Simulation summary

Q: What does LDA give for a neutral Ni interstitial in Y2Ni4ZnAs3 (P-4m2) (30-atom cell)?
A: The average DOS within approximately ±0.4 eV of the Fermi level is 0.531 states/eV per atom.

Q: What does r2SCAN give for ZrTe2 (zirconium(IV) telluride) (C2/m, monoclinic)?
A: The average DOS within approximately ±0.2 eV of the Fermi level is 0.290 states/eV per atom.

Q: What does r2SCAN give for a (100) slab of Pd5In2Ge (Pbam, orthorhombic) (11.2 Å film)?
A: The average DOS within approximately ±0.2 eV of the Fermi level is 0.353 states/eV per atom.

Task: estimate the HSE06 result for a neutral native Cl interstitial in AgTl2CrCl6 (C2/m, monoclinic) (30-atom cell, from the pure elements) (remark: doubtful: it includes the strain energy of another functional's geometry).
Answer: energy of formation 1.51 eV

Q: What does HSE06 give for Hg substituting for Cd (site 5 of 5) in ordered CdSe0.375Te0.625 (Cm, monoclinic) (1 in 16)?
A: The computed largest energy gap near the Fermi level is 1.244 eV and the computed energy gap between occupied and unoccupied states is 1.244 eV.

Task: estimate the BLYP result for the (001) surface of RhCo (I41/amd) (12.9 Å film).
Answer: total magnetic moment per atom 0.97 μB/atom

Q: What does PBEsol give for a neutral native Ga interstitial in ZrGaSe (P4/nmm, tetragonal) (24-atom cell)?
A: The average DOS within approximately ±0.4 eV of the Fermi level is 0.277 states/eV per atom.

Experimentally, CdS (F-43m) has a band gap of 2.4 eV (zincblende, 300 K, direct).
Q: What does revPBE0 give for zinc-blende cadmium monosulfide (F-43m, cubic)?
A: The computed largest energy gap near the Fermi level is 2.874 eV and the computed energy gap between occupied and unoccupied states is 2.874 eV.